Calculated properties

Q: What does r²SCAN give for MgZn7Se8 [F-43m]?
A: The average volume per atom is 23.2 Å³/atom.

Q: What does derived from HSE06, and from the study of self-trapping (r²SCAN, with the carrier's self-interaction removed), with any spin-orbit correction give for wurtzite-stannite Li2CdGeS4?
A: The calculated conduction band minimum relative to the small hole polaron level, with any spin-orbit correction to E_g is 2.63 eV.

Task: estimate the r²SCAN+rVV10 result for Cu2CdSiSe3S [Pmn21].
Answer: B_0 73 GPa

Task: estimate the r²SCAN result for LaIr2Zn2 [I4/mmm].
Answer: average volume per atom 19.0 Å³/atom

Task: estimate the r²SCAN+rVV10 result for AgBi6S9 [C2/m].
Answer: B_0 51 GPa

Q: What does HSEsol give for In7GaAs8S32 [I-4]?
A: The calculated bandgap energy is 2.94 eV.

Task: estimate the r²SCAN result for SrP [P-62m].
Answer: net magnetic moment μ 0.00 μ_B/atom

Task: estimate the LDA result for Sr8HgBi5 [I-4].
Answer: average volume per atom 34.6 Å³/atom

Q: What does r²SCAN give for a (001) slab of Ti2VPd [P4/mmm]?
A: The meta-GGA (r2SCAN) adsorption energy for *F is -2.501 eV.

Q: What does r²SCAN give for Nb36N37 [P-6m2] (no spin)?
A: The enthalpy of formation is -1.26 eV/atom.

Task: estimate the r²SCAN result for NaAuGe [Imm2].
Answer: mass per unit volume 8.07 g/cm3, decomposition energy ΔE_d (compound minus competing phases) -46 meV per atom, E_coh per atom 3.12 eV/atom and D(E_F) 0.26 per eV per atom

Q: What does r²SCAN give for MgTa2O4 [Pnnm]?
A: The B_0 is 187 GPa.

Task: estimate the r²SCAN result for a (001) slab of tetragonal Mn2Sb.
Answer: work function Φ 3.83 eV

Task: estimate the r²SCAN result for RhAs2 [P21/c].
Answer: mass per unit volume 8.01 g/cm3, decomposition energy ΔE_d (compound minus competing phases) -64 meV per atom and E_coh per atom 4.29 eV/atom
Experiment gives it a density of 8.15 g/cm³ (CoSb2 type, X-ray density, X-ray diffraction).

Q: What does r²SCAN+rVV10 give for a (11-22) slab of Sc10Ge3Sb3 [P-62m]?
A: The surface energy is 1.38 J/m².

Task: estimate the r²SCAN result for a (111) slab of PbFCl-type LaSeF [P4/nmm].
Answer: surface energy 0.64 J/m²

Task: estimate the r²SCAN result for Fe4CoB2P [I4/mcm].
Answer: enthalpy of formation -0.26 eV/atom

Task: estimate the r²SCAN result for ScIn2Sn [P4/mmm].
Answer: average volume per atom 23.2 Å³/atom

Task: estimate the r²SCAN+rVV10 result for a (100) slab of Sr3P4 [Fdd2].
Answer: surface energy 0.76 J/m²

Task: estimate the r²SCAN result for a (210) slab of CaPtZn [Pnma].
Answer: work function Φ 3.29 eV

Q: What does r²SCAN give for Nb2Pt [P42/mnm]?
A: The enthalpy of formation is -0.54 eV/atom.

Task: estimate the r²SCAN result for Hf2CoCuSn2 [P-4m2].
Answer: B_0 131 GPa

Q: What does r²SCAN+rVV10 give for a (0001) slab of Bi2In2Se5 [P-3m1]?
A: The surface energy is 0.14 J/m².

Q: What does r²SCAN+rVV10 give for BiIn3Te2 [I4/mmm]?
A: The mass per unit volume is 7.51 g/cm3, the decomposition energy ΔE_d (compound minus competing phases) is 30 meV per atom, the E_coh per atom is 2.86 eV/atom and the D(E_F) is 0.33 per eV per atom.